DFT results

* tantalum monophosphide [I4<sub>1</sub>md], free-standing 0.65 nm thick (112) film, [11-1] transport at 300 K, 6 atomic planes, top and bottom surfaces differ, upper one terminated by Ta: PBEsol on rescaled r2SCAN geometries (remark: not checked against measurements; functionals differ widely on its moments) width-normalised ballistic conductance for a chemical potential shift of -0.2 eV 3.41 G₀/nm, width-normalised ballistic conductance for a chemical potential shift of -0.1 eV 3.71 G₀/nm, width-normalised ballistic conductance for a chemical potential shift of +0.1 eV 3.13 G₀/nm, width-normalised ballistic conductance for a chemical potential shift of +0.2 eV 2.98 G₀/nm
* Co [Fm-3m], free-standing 1.73 nm thick (100) film, 10 atomic layers, 300 K, current along [001]: r2SCAN on rescaled PBEsol geometries (remark: not checked against measurements) ballistic conductance per unit width G/W 27.3 G₀/nm, area-specific ballistic conductance G<sub>bal</sub>/A 1.21 ×10¹⁵ S/m², per-area ballistic conductance ratio (G/A)/(G/A)_bulk 0.958, relative conductivity σ/σ<sub>bulk</sub> (constant-τ approximation, same τ for both) 0.904, ratio of majority-spin to total ballistic conductance 43 %
* metallic rhodium [Fm-3m], free-standing 1.76 nm thick (111) film, slab of 8 atomic layers, ordered F adlayer (8 atoms/nm²) on the top surface, 300 K, transport along [10-1]: r²SCAN (remark: not checked against measurements) ballistic conductance per unit width G/W 36.1 G₀/nm, area-specific ballistic conductance G<sub>bal</sub>/A 1.59 ×10¹⁵ S/m², per-area ballistic conductance ratio (G/A)/(G/A)_bulk 0.688, relative conductivity σ/σ<sub>bulk</sub> (constant-τ approximation, same τ for both) 0.479
* niobium monoarsenide [I4<sub>1</sub>md], free-standing 1.77 nm thick (001) film, asymmetric slab of 12 atomic layers, ordered N adlayer (8.3 atoms/nm²) on the Nb-terminated top surface, 300 K, transport along the higher-conductivity in-plane <100> direction: r²SCAN (remark: not checked against measurements) width-normalised ballistic conductance for a chemical potential shift of -0.2 eV 9.04 G₀/nm, width-normalised ballistic conductance for a chemical potential shift of -0.1 eV 8.69 G₀/nm, width-normalised ballistic conductance for a chemical potential shift of +0.1 eV 5.39 G₀/nm, width-normalised ballistic conductance for a chemical potential shift of +0.2 eV 4.83 G₀/nm
* dimolybdenum nitride [I4<sub>1</sub>/amd], free-standing 0.64 nm thick (100) film, 3 ML, T = 300 K, I ∥ [010]: RPBE on rescaled r2SCAN geometries (remark: not checked against measurements) ballistic conductance per unit width G/W 5.79 G₀/nm, area-specific ballistic conductance G<sub>bal</sub>/A 0.697 ×10¹⁵ S/m², per-area ballistic conductance ratio (G/A)/(G/A)_bulk 0.756, relative conductivity σ/σ<sub>bulk</sub> (constant-τ approximation, same τ for both) 0.778
* NiSi2 [Fm-3m], free-standing 1.24 nm thick (111) film, 12 atomic layers, both faces Si-terminated and cut 0.78 Å above the next Ni layer, with 8 F atoms/nm² adsorbed in an ordered layer on the top face, 300 K, current along [1-21]: PBEsol on rescaled r2SCAN geometries (remark: not checked against measurements) ballistic conductance per unit width G/W 7.02 G₀/nm, area-specific ballistic conductance G<sub>bal</sub>/A 0.437 ×10¹⁵ S/m², per-area ballistic conductance ratio (G/A)/(G/A)_bulk 0.718, relative conductivity σ/σ<sub>bulk</sub> (constant-τ approximation, same τ for both) 0.652, ballistic conductance ratio G/G<sub>clean</sub> (same crystallographic direction) 0.819
* copper [Fm-3m], free-standing 0.72 nm thick (100) film, slab of 4 atomic layers, ordered Cl adlayer (7.8 atoms/nm²) on the top surface, 300 K, transport along [011]: PBEsol on rescaled r2SCAN geometries (remark: not checked against measurements) ballistic conductance per unit width G/W 7.49 G₀/nm, area-specific ballistic conductance G<sub>bal</sub>/A 0.814 ×10¹⁵ S/m², per-area ballistic conductance ratio (G/A)/(G/A)_bulk 0.688, relative conductivity σ/σ<sub>bulk</sub> (constant-τ approximation, same τ for both) 0.459, ballistic conductance ratio G/G<sub>clean</sub> (same crystallographic direction) 0.660
* cobalt monosilicide [P2<sub>1</sub>3], free-standing 0.66 nm thick (100) film, thickness: 12 atomic layers, both terminations: Co/Si, cut 0.87 Å above the next Co/Si layer, top-face adsorbate: F (ordered, 5.2 atoms/nm²), T: 300 K, current: in-plane <100> axis of lower conductance: r²SCAN (remark: not checked against measurements; magnetic here, unlike the bulk, perhaps spuriously; functionals differ widely on its moments) width-normalised ballistic conductance for a chemical potential shift of -0.2 eV 2.30 G₀/nm, width-normalised ballistic conductance for a chemical potential shift of -0.1 eV 2.09 G₀/nm, width-normalised ballistic conductance for a chemical potential shift of +0.1 eV 1.56 G₀/nm, width-normalised ballistic conductance for a chemical potential shift of +0.2 eV 1.20 G₀/nm
* osmium [P6<sub>3</sub>/mmc], free-standing 0.41 nm thick (11-20) film, 3 ML, T = 300 K, I ∥ [1-100]: PBEsol on rescaled r2SCAN geometries (remark: not checked against measurements; functionals differ widely on its moments) width-normalised ballistic conductance for a chemical potential shift of -0.2 eV 4.00 G₀/nm, width-normalised ballistic conductance for a chemical potential shift of -0.1 eV 4.66 G₀/nm, width-normalised ballistic conductance for a chemical potential shift of +0.1 eV 5.82 G₀/nm, width-normalised ballistic conductance for a chemical potential shift of +0.2 eV 5.62 G₀/nm
* molybdenum [Im-3m], free-standing 4.01 nm thick (110) film, 18 ML, T = 300 K, I ∥ [1-1-1]: r²SCAN (remark: not checked against measurements) ballistic conductance per unit width G/W 63.2 G₀/nm, area-specific ballistic conductance G<sub>bal</sub>/A 1.22 ×10¹⁵ S/m², per-area ballistic conductance ratio (G/A)/(G/A)_bulk 1.01, relative conductivity σ/σ<sub>bulk</sub> (constant-τ approximation, same τ for both) 0.913
* iridium [Fm-3m], free-standing 0.67 nm thick (111) film, slab of 3 atomic layers, ordered O adlayer (7.8 atoms/nm²) on the top surface, 300 K, transport along [1-21]: r²SCAN (remark: not checked against measurements; magnetic here, unlike the bulk, perhaps spuriously; functionals differ widely on its moments) ballistic conductance per unit width G/W 13.4 G₀/nm, area-specific ballistic conductance G<sub>bal</sub>/A 1.55 ×10¹⁵ S/m², per-area ballistic conductance ratio (G/A)/(G/A)_bulk 0.781, relative conductivity σ/σ<sub>bulk</sub> (constant-τ approximation, same τ for both) 0.488, ratio of majority-spin to total ballistic conductance 53 %, ballistic conductance ratio G/G<sub>clean</sub> (same crystallographic direction) 0.760
* elemental silver [Fm-3m], free-standing 1.85 nm thick (100) film, 9 ML, T = 300 K, I ∥ [011]: PBEsol + non-self-consistent spin-orbit coupling on rescaled r2SCAN geometries (remark: not checked against measurements) width-normalised ballistic conductance for a chemical potential shift of -0.2 eV 20.7 G₀/nm, width-normalised ballistic conductance for a chemical potential shift of -0.1 eV 20.6 G₀/nm, width-normalised ballistic conductance for a chemical potential shift of +0.1 eV 21.6 G₀/nm, width-normalised ballistic conductance for a chemical potential shift of +0.2 eV 22.4 G₀/nm
* tantalum monoarsenide [I4<sub>1</sub>md], free-standing 1.12 nm thick (112) film, [11-1] transport at 300 K, 10 atomic planes, top and bottom surfaces differ, upper one terminated by Ta: PBEsol on rescaled r2SCAN geometries (remark: not checked against measurements; functionals differ widely on its moments) width-normalised ballistic conductance for a chemical potential shift of -0.2 eV 3.10 G₀/nm, width-normalised ballistic conductance for a chemical potential shift of -0.1 eV 4.07 G₀/nm, width-normalised ballistic conductance for a chemical potential shift of +0.1 eV 3.51 G₀/nm, width-normalised ballistic conductance for a chemical potential shift of +0.2 eV 2.43 G₀/nm
* ruthenium monosilicide [Pm-3m], free-standing 0.44 nm thick (100) film, 3 atomic layers thick, Si-terminated top and bottom, current in the [010] direction at 300 K: PBEsol on rescaled r2SCAN geometries (remark: not checked against measurements) ballistic conductance per unit width G/W 5.19 G₀/nm, area-specific ballistic conductance G<sub>bal</sub>/A 0.922 ×10¹⁵ S/m², per-area ballistic conductance ratio (G/A)/(G/A)_bulk 2.03, relative conductivity σ/σ<sub>bulk</sub> (constant-τ approximation, same τ for both) 1.22
* nickel monosilicide [Pnma], free-standing 1.11 nm thick (001) film, 16-atomic-layer slab, both surfaces Si-terminated, unrelaxed spacing of 0.59 Å to the subsurface Ni layer, T = 300 K, transport along [100]: PBEsol on rescaled r2SCAN geometries (remark: not checked against measurements) width-normalised ballistic conductance for a chemical potential shift of -0.2 eV 6.76 G₀/nm, width-normalised ballistic conductance for a chemical potential shift of -0.1 eV 6.25 G₀/nm, width-normalised ballistic conductance for a chemical potential shift of +0.1 eV 6.53 G₀/nm, width-normalised ballistic conductance for a chemical potential shift of +0.2 eV 7.56 G₀/nm
* trimolybdenum silicide [Pm-3n], free-standing 0.67 nm thick (100) film, thickness: 5 atomic layers, termination: Mo/Si on each face, T = 300 K, J ∥ more conductive in-plane <100> axis: PBEsol on rescaled r2SCAN geometries (remark: not checked against measurements) ballistic conductance per unit width G/W 8.38 G₀/nm, area-specific ballistic conductance G<sub>bal</sub>/A 0.971 ×10¹⁵ S/m², per-area ballistic conductance ratio (G/A)/(G/A)_bulk 1.20, relative conductivity σ/σ<sub>bulk</sub> (constant-τ approximation, same τ for both) 0.959
* cobalt disilicide [Fm-3m], free-standing 1.88 nm thick (110) film, 10 ML, T = 300 K, I ∥ [1-10]: RPBE on rescaled r2SCAN geometries (remark: not checked against measurements) ballistic conductance per unit width G/W 15.9 G₀/nm, area-specific ballistic conductance G<sub>bal</sub>/A 0.648 ×10¹⁵ S/m², per-area ballistic conductance ratio (G/A)/(G/A)_bulk 0.827, relative conductivity σ/σ<sub>bulk</sub> (constant-τ approximation, same τ for both) 0.709
* aluminium [Fm-3m], free-standing 3.91 nm thick (111) film, 17 ML, T = 300 K, I ∥ [10-1]: PBEsol on rescaled r2SCAN geometries (remark: not checked against measurements) ballistic conductance per unit width G/W 60.6 G₀/nm, area-specific ballistic conductance G<sub>bal</sub>/A 1.19 ×10¹⁵ S/m², per-area ballistic conductance ratio (G/A)/(G/A)_bulk 0.818, relative conductivity σ/σ<sub>bulk</sub> (constant-τ approximation, same τ for both) 0.675
* PtSi [Pnma], free-standing 0.54 nm thick (010) film, 3 atomic layers, 300 K, current along [001]: PBEsol + non-self-consistent spin-orbit coupling on rescaled r2SCAN geometries (remark: not checked against measurements) width-normalised ballistic conductance for a chemical potential shift of -0.2 eV 2.70 G₀/nm, width-normalised ballistic conductance for a chemical potential shift of -0.1 eV 3.08 G₀/nm, width-normalised ballistic conductance for a chemical potential shift of +0.1 eV 2.88 G₀/nm, width-normalised ballistic conductance for a chemical potential shift of +0.2 eV 3.09 G₀/nm
* titanium mononitride [Fm-3m], free-standing 0.61 nm thick (111) film, 5 atomic layers thick, Ti-terminated top and bottom, current in the [10-1] direction at 300 K: r²SCAN (remark: not checked against measurements; magnetic here, unlike the bulk, perhaps spuriously) width-normalised ballistic conductance for a chemical potential shift of -0.2 eV 5.19 G₀/nm, width-normalised ballistic conductance for a chemical potential shift of -0.1 eV 5.08 G₀/nm, width-normalised ballistic conductance for a chemical potential shift of +0.1 eV 5.72 G₀/nm, width-normalised ballistic conductance for a chemical potential shift of +0.2 eV 6.06 G₀/nm
* copper dialuminide [I4/mcm], free-standing 3.11 nm thick (110) film, 29-layer slab, Al-terminated on both sides, outermost Al–Al interlayer spacing 1.35 Å before relaxation, transport along [001] at 300 K: RPBE on rescaled r2SCAN geometries (remark: not checked against measurements) ballistic conductance per unit width G/W 36.2 G₀/nm, area-specific ballistic conductance G<sub>bal</sub>/A 0.885 ×10¹⁵ S/m², per-area ballistic conductance ratio (G/A)/(G/A)_bulk 0.784, relative conductivity σ/σ<sub>bulk</sub> (constant-τ approximation, same τ for both) 0.651
* nickel monoaluminide [Pm-3m], free-standing 1.07 nm thick (111) film, 13 atomic layers, Al-terminated on both sides, ordered Cl adlayer of 7.1 atoms/nm² on the top surface, T = 300 K, transport along [10-1]: PBEsol on rescaled r2SCAN geometries (remark: not checked against measurements) width-normalised ballistic conductance for a chemical potential shift of -0.2 eV 10.8 G₀/nm, width-normalised ballistic conductance for a chemical potential shift of -0.1 eV 9.27 G₀/nm, width-normalised ballistic conductance for a chemical potential shift of +0.1 eV 10.2 G₀/nm, width-normalised ballistic conductance for a chemical potential shift of +0.2 eV 9.82 G₀/nm
* tantalum mononitride [P-6m2], free-standing 0.72 nm thick (0001) film, 5 atomic layers, Ta-terminated on both sides, ordered Cl adlayer of 6.7 atoms/nm² on the top surface, T = 300 K, transport along [1-100]: r²SCAN (remark: not checked against measurements; a slightly lower magnetic state may exist; the adsorbed atoms are so close that they probably repel and overlap) width-normalised ballistic conductance for a chemical potential shift of -0.2 eV 6.72 G₀/nm, width-normalised ballistic conductance for a chemical potential shift of -0.1 eV 5.71 G₀/nm, width-normalised ballistic conductance for a chemical potential shift of +0.1 eV 3.55 G₀/nm, width-normalised ballistic conductance for a chemical potential shift of +0.2 eV 2.79 G₀/nm
* niobium metal [Im-3m], free-standing 1.88 nm thick (110) film, 8 ML, T = 300 K, I ∥ [001]: PBEsol + non-self-consistent spin-orbit coupling on rescaled r2SCAN geometries (remark: not checked against measurements) width-normalised ballistic conductance for a chemical potential shift of -0.2 eV 45.9 G₀/nm, width-normalised ballistic conductance for a chemical potential shift of -0.1 eV 42.4 G₀/nm, width-normalised ballistic conductance for a chemical potential shift of +0.1 eV 39.0 G₀/nm, width-normalised ballistic conductance for a chemical potential shift of +0.2 eV 36.3 G₀/nm